First-principles data

[transition-state theory on r2SCAN+rVV10] amorphous SiO₂ with 4.1 OH/nm², reaction O-H* + O-Fe(iPr-amd)* → (O)2Fe* + HiPr-amd (later ligand exchange; following O-H* + Fe(iPr-amd)2 → O-Fe(iPr-amd)* + HiPr-amd; the grafted Fe is bonded to one O of the surface; iPr-amd = N,N'-diisopropylacetamidinato), 1.45 nm² cell (remark: this method missed its lab check on barriers; a lower path may exist; may be largely strain; one patch of a glass that a learned potential made; the products lie above the transition state): base-10 logarithm of the barrier-crossing rate constant in s⁻¹ at 100 °C = 10.3, base-10 logarithm of the barrier-crossing rate constant in s⁻¹ at 200 °C = 10.8, base-10 logarithm of the barrier-crossing rate constant in s⁻¹ at 300 °C = 11.1, base-10 logarithm of the barrier-crossing rate constant in s⁻¹ at 400 °C = 11.4
[transition-state theory on HSE06-D3(BJ)//r2SCAN+rVV10] β-Si₃N₄(0001) (NH₂: 6.0/nm², NH: 6.0/nm²), reaction N-H* + Si(NCO)4 → N-Si(NCO)3* + HNCO (first ligand exchange), 1.50 nm² cell (remark: r2SCAN+rVV10 missed its lab check on barriers): log10 of the rate constant (s⁻¹) for reaction from the adsorbed state at 300 °C = 10.2, log10 of the rate constant (s⁻¹) for reaction from the adsorbed state at 400 °C = 10.6